DFT results

- La₃InSn₆ (Cmmm): r2SCAN electrons per atom (filled shells, La 5d) 2.3, band centre from the Fermi level (filled shells, La 5d) -2.29 eV, electrons per atom (filled shells, La 4f) 0.2, band centre from the Fermi level (filled shells, La 4f) -1.20 eV, electrons per atom (filled shells, In 5s) 1.2, band centre from the Fermi level (filled shells, In 5s) -5.12 eV
- RbLiPaTe₄ (P2₁/m): r2SCAN+rVV10 volume 32 Å³/atom
- rock-salt NbC (Fm-3m): r2SCAN interband ε2 (0.5 eV) 19, interband ε2 (0.75 eV) 27, interband ε2 (1 eV) 9.7, interband ε2 (1.25 eV) 7.3, interband ε2 (1.5 eV) 8.2, interband ε2 (2 eV) 9.1
- YIrBN (P4/nmm): r2SCAN states at the Fermi level per eV per atom of its element (Y 4d) 0.14, states at the Fermi level per eV per atom of its element (Ir 5d) 0.27, states at the Fermi level per eV per atom of its element (B 2p) 0.048, states at the Fermi level per eV per atom of its element (N 2p) 0.027
- Sc₃Zr₅ (Pmm2): r2SCAN mean Bader basin volume (Sc) 17.7 Å³, mean Bader basin volume (Zr) 27.6 Å³
- SrNpO₃ (Imma): r2SCAN shifted to the HSE06 gap refractive index at long wavelengths 1.98, electronic permittivity 3.92, refractive index at 589 nm 2.02, birefringence at long wavelengths 0.037, birefringence at 589 nm 0.049, Abbe number 29
- C₁₁H₁₄BrNO₃ (P2₁): r2SCAN+rVV10 volume 10 Å³/atom
- HfTiCoNi (F4̄3m): r2SCAN states at Fermi level with spin-orbit coupling 0.77 per eV per atom, cohesive energy with spin-orbit coupling 5.31 eV/atom
- Ti₃O₃N₂ (Cm): r2SCAN electron density of states mass 3.3 m_e, effective density of conduction states at 300 K 1.5e+20 per cm³, distance to the next conduction band 0.04 eV, hole mass 1.6 m_e, hole density of states mass 1.6 m_e, effective density of valence states at 300 K 5.1e+19 per cm³
- Sn3S2I2 (C2/m): r2SCAN+rVV10 electron density of states mass 0.27 m_e, effective density of conduction states at 300 K 3.6e+18 per cm³, distance to the next conduction band 0.82 eV, hole mass 0.35 m_e, hole density of states mass 0.54 m_e, effective density of valence states at 300 K 1e+19 per cm³
- Sc₄Ru₅Al (P4/mmm): r2SCAN colour CIELAB (L*) 68, colour CIELAB (a*) -1, colour CIELAB (b*) -5, colour CIELAB (C*) 5
- LiAl(PO4)F (P-1): r2SCAN electron density of states mass 0.53 m_e, effective density of conduction states at 300 K 9.6e+18 per cm³, distance to the next conduction band 2.59 eV, hole mass 5.0 m_e, hole density of states mass 7.2 m_e, effective density of valence states at 300 K 4.8e+20 per cm³
- ZnMnSnO4 (P4122): r2SCAN+U formation energy -1.9 eV/atom
- Ba₄Se₃Cl (I4/mmm): r2SCAN+rVV10 absorption of a small sphere in water (400 to 700 nm) 0.62 μm²/μm³, absorption of a small sphere in water (700 to 1350 nm) 25 μm²/μm³
- Li₃Pm₂DySe₆ (C2/m): r2SCAN hole mass (normal to the ab plane) 0.34 m_e, hole mass (along b) 1.9 m_e, hole mass (along a) 1.9 m_e
- Ba(N₃)Cl (P2₁/m): r2SCAN electrons per atom (filled shells, Ba 5p) 6.0, band centre from the valence band top (filled shells, Ba 5p) -10.95 eV, electrons per atom (filled shells, N 2p) 3.3, band centre from the valence band top (filled shells, N 2p) -3.94 eV, electrons per atom (filled shells, Cl 3p) 5.8, band centre from the valence band top (filled shells, Cl 3p) -1.56 eV